First-principles data

Ag2PbTe3 in Imm2 by r²SCAN+SOC => density of states within about 0.2 eV of the Fermi level 0.266 states/eV per atom
YScZnAg in P4mm, No. 99 by PBEsol => elastic Debye temperature 278.9 K
titanite-type CaGe2O5 in C2/c, +2% biaxial strain in the (001) plane by SevenNet-0 (machine-learned potential) => energy relative to the unstrained cell 6.472 meV/atom, mean in-plane stress, positive in tension 4.255 GPa
Mg2PtZn in P4/mmm, No. 123 by r²SCAN+SOC (remark: doubtful) => mean Fermi velocity 10.44 10⁵ m/s
MgTl2S4 in R-3m, No. 166 by HSE06+D3(BJ) (remark: without LO-TO splitting) => highest zone-center phonon frequency 390 cm-1
Ta2O5 (tantalum(V) oxide) in C2/m, No. 12, at 12 GPa by B1WC => computed band gap 3.49 eV; vs experiment: Ta2O5 (phase not stated) at ambient pressure: band gap = 4.0 eV
AlIn3O4Cl4 in Fmm2, No. 42 by HSE06+D3(BJ) => hole mass (harmonic mean over directions) 1.533 m_e, shear modulus (Hill average) 27.24 GPa, Young's modulus (Hill average) 67.34 GPa, highest zone-centre vibration of the computed cell 716.5 cm⁻¹, energy of mixing from InOCl and AlOCl in the Pmmn structure 30.53 meV/atom, Poisson's ratio (Hill average) 0.236
Cs4Au2SbAs in Amm2, No. 38 by PBEsol+D3(BJ) => mean electron effective mass 0.35 m_e